Simulation summary

r²SCAN gives an In atom (bonded to 6 O; 3.85 Å from the defect) at an O vacancy holding one H (charge -1; as H on metal; the missing O was bonded to 3 In; nearest metals In at 1.4 Å, In at 1.9 Å, In at 2.3 Å, In at 3.1 Å and In at 3.8 Å) in am-In2O3 (remark: not checked against measurements; a learned potential made the glass; metals trap two of the electrons, and in HSE06 such forms are almost never as stable as charge +1; without the cell's charged background, about 0.2 eV higher per unit of positive charge; with the core hole its sign may differ) an initial-state ΔBE(In 1s) vs. the In mean in the defect-free film of -0.12 eV and an initial-state indium 1s core-electron binding energy minus that of the same atom without the defect of 0.06 eV.
GGA-PBEsol predicts that SrTiO3 (perovskite, 8 f.u. cell, 1 Mg in place of Sr) (stress-free, space group Amm2, pseudocubic axes a ≤ b ≤ c) (remark: the same calculation in PBEsol on the r2SCAN+rVV10 structure missed its lab check) has an electronic contribution to the permittivity along a of 6.03, a high-frequency dielectric constant along b of 5.67 and an ε^∞_cc of 5.67.
r2SCAN+rVV10 gives tetragonal (P42/nmc) ZrO2 with La on 6.25% of the cation sites, Ti on 3.12% of the cation sites and compensating vacancies on 1.56% of the O sites (stress-free, one quasi-random Zr29La2TiO63 cell) an effective coordination number around La of 7.8, a mean bond length at La sites of 2.430 Å, an effective coordination number around Zr of 6.6, a mean bond length at Zr sites of 2.152 Å, an effective coordination number around Ti of 4.3 and a mean bond length at Ti sites of 1.881 Å.
ωB97M-V//PBE0-D3(BJ) predicts that the gas-phase reaction [WOCl4]2 → 2 WOCl4 (remark: not checked against measurements) has a dissociation enthalpy ΔH at 298 K of 43.3 kJ/mol, a reaction Gibbs free energy at 298 K and 1 bar of -10 kJ/mol, a reaction Gibbs free energy at 500 K and 1 bar of -49 kJ/mol and a reaction Gibbs free energy at 700 K and 1 bar of -88 kJ/mol.
r2SCAN+rVV10 predicts that CF4/Si(100)-(2×1)-H (one H bonded to each dimer atom) (non-dissociative adsorption, θ = 0.85 nm⁻²) has a surface preparation energy (distortion to the adsorption geometry) of 0.00 eV, a molecular deformation energy on adsorption of 0.00 eV, an interaction energy of the deformed adsorbate and surface of -0.18 eV, an adsorption energy contribution from nonlocal vdW correlation of -0.14 eV, a change in zero-point energy upon adsorption of 0.01 eV and a highest adsorbate harmonic frequency of 1234 cm⁻¹.
RPBE//rev-vdW-DF2 gives the bond scission of adsorbed CHCC that gives CCC* and H* on ruthenium (10-15) (remark: not checked against measurements) a surface reaction energy ΔE, each adsorbate in its own cell of 0.42 eV.
RPBE-D3//r2SCAN+rVV10 predicts that SiHMe3 adsorbed on amorphous Al2O3 with 7.2 OH per nm² (non-dissociative adsorption, θ = 0.90 nm⁻²) (remark: not checked against measurements; one small patch, and a learned potential made the glass; the surface is metastable, as it has a lower form) has an adsorption energy E_ads (negative = exothermic) of -0.57 eV.
r²SCAN gives an O atom (bonded to 1 In, 2 Ga and 1 Zn; 3.23 Å from the defect) at interstitial H (charge +1; as a hydroxyl; nearest metals In at 2.3 Å, Zn at 2.4 Å, Zn at 2.4 Å, Ga at 2.7 Å and In at 2.8 Å) in amorphous InGaZnO4 (cooled at 3 K/ps) (remark: such values missed their lab check; a learned potential made the glass; includes a lasting rearrangement of the glass) an electric quadrupole coupling constant C_Q of the O-17 nucleus of -2.60 MHz and a quadrupolar asymmetry parameter ηQ of 0.57.
DD-r2SCAN gives a vacancy of La in hexagonal La2O3 (P-3m1) (net spin 1 μB at charge 0 and 0 μB at charge -1, in a metastable form at charge 0) (remark: the same atoms are lower as another defect; such values missed their lab check) an effective harmonic phonon energy of the q = 0 potential energy curve in the 0/-1 configuration coordinate diagram of 21 meV, a Franck–Condon relaxation energy in charge state -1 after a vertical transition from charge state 0 of 1.24 eV, an electron–phonon coupling strength (Huang–Rhys factor) in charge state -1, from the geometry of charge state 0 of 42, an effective harmonic phonon energy of the q = -1 potential energy curve in the 0/-1 configuration coordinate diagram of 25 meV and a luminescence band width at 0 K for capture of an electron by the defect with charge 0 of 0.47 eV.
PBEsol ΔSCF on r2SCAN+rVV10 geometries gives a C atom (in C2H5S; bonded to 2 H, C and S) of reacted EtSH (split into C2H5S (on Rh) and H (on Rh)) on pristine rhodium (111) substrate (surface coverage 1.01 nm⁻²) (remark: its lab check passed, but had no case like this; other products may be lower) a C 1s core-level binding energy relative to EF (calibrated against one experimental peak) of 284.92 eV.
rev-vdW-DF2//r2SCAN+rVV10 gives the etch step *WO2 + *F → WO2F(g) (the W is an adatom, and takes F from the terrace) on (110) surface of tungsten carrying 8.0 F per nm² on the terrace (1.13 nm² slab cell) (remark: not checked against measurements; the open-shell product is less sure) a ΔE_rxn (to separated products) of 4.18 eV, a reaction energy of the product desorption step of 4.21 eV and a desorption energy of the gaseous product relative to its most stable adsorbed state found of 4.52 eV.
r²SCAN predicts that Si_Hf in ordered Hf0.5Zr0.5O2 (No. 65) (remark: the spin is unsure; this charge state isn't settled) has a m_loc(Si), q = +3, PAW-sphere projection of -0.01 μB, a m_loc(Si), q = -1, PAW-sphere projection of 0.05 μB and a m_loc(Si), q = -2, PAW-sphere projection of 0.04 μB.
HSE06 gives the (N_O–N_O) defect complex in zincite (zinc oxide) (charge -1, spin 1/2, about Cs symmetry, nucleus: N with 4 Zn at 1.93 to 1.96 Å, part of the defect and with the most spin, mean of 2 alike) an integrated p spin density inside the atomic PAW sphere of 0.277 electrons.
r²SCAN predicts that the (S_O–C_Si) defect complex in quartz (silica) (No. 154) (charge 0, C1 symmetry, local vibrational mode: the 2nd highest of 3, in a phonon gap) (remark: its lab check passed, but had no case like this; may lie within the host's longitudinal optical band) has a ¹²C→¹³C isotope shift of the harmonic frequency for the defect's C atom of -10.7 cm⁻¹.
r2SCAN + T-matrix and Boltzmann transport gives As_Al in wurtzite aluminum nitride (defect charge +2, conc. 1E20 cm-3, temp. 300 K, relaxation-time approx., w/o free-carrier scattering) (remark: this method missed its lab check on dopants that give free carriers; the defect's scattering is probably a little low) a 50% accumulation frequency of the lattice thermal conductivity of 3.5 THz and a phonon mean free path Λ corresponding to a normalized cumulative thermal conductivity of 50% of 460 nm.
DD-RSH-CAM predicts that Gd_Nb in B-niobium pentoxide (No. 15) (remark: 4f levels left out) has a charge-state transition level (0/-) referenced to the VBM of 1.52 eV, a charge-state transition level (0/-) under the CBM of 3.45 eV, a charge-state transition level (-/2-) referenced to the VBM of 1.99 eV and a charge-state transition level (-/2-) under the CBM of 2.98 eV.
rev-vdW-DF2 predicts that SiI3N(CH3)2 on the Si-terminated (021) facet of TiSi2 in the C49 structure (axis convention a < c < b) (remark: some starts fell apart, so it may be short-lived) has a nearest-neighbour I_ads–Si_surf distance of 2.85 Å, a nearest-neighbour I_ads–Ti_surf distance of 2.94 Å, a d(C–N) in the adsorbate of 1.48 Å, a d(N–Si) in the adsorbate of 1.80 Å and a longest Si-I bond length in the adsorbate of 2.68 Å.
HSE06 gives w-GaN:Nd with Nd at 4.17% of cation sites (single-domain, fully relaxed Ga46Nd2N48 supercell, one special quasi-random structure) (remark: the same calculation in r2SCAN+rVV10 missed its lab check) a piezoelectric charge coefficient (d33) of 3.2 pm/V, a piezoelectric charge coefficient (d31) of -1.6 pm/V, a piezoelectric charge coefficient (d15) of -3.5 pm/V and a thin-film piezoelectric coefficient d33,f along c, substrate-clamped of 2.29 pm/V.
r²SCAN predicts that an isolated [100] nanowire with a diameter of 1.68 nm, made of iridium (Ir) (No. 225) (60 atoms per unit cell) has a broken-bond fraction of the ideal bulk-truncated structure (bulk bonds ≤ 3.27 Å) of 16 % and a fraction of undercoordinated atoms in the ideal bulk-cut structure of 47 %.
r2SCAN ΔSCF gives an O atom (bonded to 2 Zr at 2.05 to 2.10 Å and 1 Hf at 2.10 Å; 2.9 Å from the defect's centre; 3.6 Å into the orthorhombic Hf0.5Zr0.5O2 from the electrode's outer plane that the polarization points away from) at an O vacancy (1.3 Å outside the electrode's outer plane that the polarization points away from) in a stack of orthorhombic Hf0.5Zr0.5O2 between TiN(111) electrodes with 5.6 more O per nm² (remark: atoms' shifts narrowly missed their lab check; one small model of the interface; the oxide has a head-to-head domain wall) a ΔEB(O 1s) relative to the same atom in the defect-free system of -0.12 eV.
scalar-relativistic Hartree-Fock gives a pair of neutral Nb and Pt atoms in vacuum (head-on impact, CM-frame energies, lowest electronic state obtained) (remark: not checked against measurements; lacks spin-orbit coupling, which matters here) a r_min(E = 3 eV) of 1.854 Å, a r_min(E = 10 eV) of 1.650 Å, a r_min(E = 30 eV) of 1.435 Å and a r_min(E = 100 eV) of 1.186 Å.
HSE06 on r2SCAN geometries predicts that an O atom (bonded to 2 In and 1 Ga at 1.91 to 2.10 Å) in amorphous oxide with a metal composition of In:Ga:Zn = 2:2:1 (defect-free quenched configuration #7) (remark: such values missed their lab check; a learned potential made the glass) has an electric quadrupole coupling constant C_Q of the O-17 nucleus of 5.33 MHz.
rev-vdW-DF2 on r2SCAN+rVV10 geometries gives Mg single atom + V_Se(top) in free-standing 1T-PtSe2 monolayer (remark: the same calculation in r2SCAN+rVV10 missed its lab check) an adsorption energy at the most stable site, relative to the isolated atom (positive = bound) of 2.16 eV, a ΔETS for atom permeation, referenced to the gas-phase atom of -0.84 eV, an energy relative to an adatom on the pristine sheet at its deepest site of -1.44 eV and an energy relative to an adatom on the pristine sheet at the transition state for passing through of -0.12 eV.
ωB97M(2)//ωB97M-V predicts that the gas-phase reaction BMe2(iBu) → BHMe2 + Me2C=CH2 (remark: the same calculation in ωB97M-V missed its lab check) has an enthalpy of activation at 298 K (one step) of 119.9 kJ/mol.
transition-state theory on r2SCAN+rVV10 predicts that the reaction Si-O + HF → Si-F + H-O of one molecule with one Si-O bond in a-SiOₓ (x = 1.75, Si40O70 model) (for cleavage of one 1.63 Å bond selected for a low transition-state energy, where the attacked Si has 4 O neighbors and the departing O has 2 Si neighbors, with an Si–O–Si angle of 119°) (remark: not checked against measurements; the glass is a bond-switching model; the attacked bond doesn't fully break; no tunnelling or back reaction) has a log10 of the pre-exponential factor in s⁻¹ at 900 °C, including the zero-point contribution of 12.9.
ωB97X-D3(BJ) gives gaseous Pt(PMe3) (name: (trimethylphosphine)platinum) a Pt–P separation of 2.103 Å.
rev-vdW-DF2 gives a bilayer of WSSe (Se-W-S from the bottom) on MoSe2 in AbA CbC stacking (sites lettered from the bottom, anions in capitals, strained to a common lattice) (remark: not checked against measurements) a dipole potential step (upper vacuum relative to lower vacuum) of -670.9 mV, an in-plane rigid-layer mode frequency of 10.7 cm⁻¹ and an interlayer breathing mode frequency in the rigid-layer approximation of 25.8 cm⁻¹.
r2SCAN+rVV10//rev-vdW-DF2 predicts that the reaction Sc(MeCp)3(g) + 3/2 [AlI3]2(g) + 3 H2(g) → Al3Sc(s) + 3 cyclo[C(CH2)CHCHCHCH](g) + 9 HI(g) (remark: this method missed its lab check, putting depositions too far uphill) has an E_elec(products) − E_elec(reactants) of 16.32 eV, a Gibbs free energy of reaction at 200 °C and 1 bar partial pressure of each gas of 10.95 eV, a Gibbs free energy of reaction at 300 °C and 1 bar partial pressure of each gas of 10.00 eV and a Gibbs free energy of reaction at 400 °C and 1 bar partial pressure of each gas of 9.05 eV.
optB88-vdW//rev-vdW-DF2 predicts that Al(CH2CHCH2)(CH3)2 on the mixed aluminum/nickel-terminated NiAl (110) surface (remark: the same calculation in rev-vdW-DF2 missed its lab check on binding energies) has a harmonic Gibbs free energy of adsorption at 10 Pa and 200 °C of 0.11 eV, a harmonic Gibbs free energy of adsorption at 10 Pa and 300 °C of 0.41 eV and a harmonic Gibbs free energy of adsorption at 10 Pa and 400 °C of 0.69 eV.
B2GP-PLYP-D3(BJ)//ωB97X-D3(BJ) gives the electron-induced breakup of a free MoH2Cl4 molecule into structurally rearranged MoH2Cl3⁺, a neutral chlorine atom and 2 outgoing electrons (remark: not checked against measurements; the neutral has a lower form) a reaction threshold energy from thermochemistry at 0 K of 10.42 eV.
HSE06 on r2SCAN geometries predicts that an O atom (bonded to 1 Ga and 2 Zn; to 2 Ga and 1 Zn without the defect; 2.83 Å from the defect) at interstitial H (charge -1; as H on metal; nearest metals Ga at 1.5 Å, Ga at 1.9 Å, Ga at 3.1 Å, Ga at 3.6 Å and In at 3.8 Å) in amorphous oxide with a metal composition of In:Ga:Zn = 2:3:1 (remark: such values missed their lab check; a learned potential made the glass; usually not the lowest form at this charge; includes a lasting rearrangement of the glass; the sign means little, as η is near 1) has an electric quadrupole coupling constant C_Q of the O-17 nucleus of -4.34 MHz.
GGA-PBEsol predicts that Mg/Zr co-substituted wurtzite GaN with cation-site fractions of 8.33% Mg and 8.33% Zr (single-domain, fully relaxed Ga40Mg4Zr4N48 supercell, one special quasi-random structure) (remark: not checked against measurements) has an elastic stiffness constant C11 of 302 GPa, an elastic stiffness constant C12 of 128 GPa, an elastic stiffness constant C13 of 102 GPa, an elastic stiffness constant C33 of 303 GPa and an elastic stiffness constant C44 of 79 GPa.